Calculated properties

Q: What does r2SCAN+D4 give for Be2Si2PSb3 (C2)?
A: The formation energy is -0.05 eV atom⁻¹.